Calculated properties

a free-standing (110) film of 10 cation layers cut from rock salt (Fm-3m) GaN (2×2 cell, with 5 H2O taken up on each face per 50 Å² cell) was studied in one-shot HSE06 on r2SCAN+rVV10 orbitals and geometries (remark: not checked against measurements), where its energy relative to the bulk wurtzite (P63mc) phase and free H2O at 0 K equals 621.2 meV per cation and its energy of the crystal that it was cut from relative to the bulk wurtzite (P63mc) phase equals 971.7 meV per cation.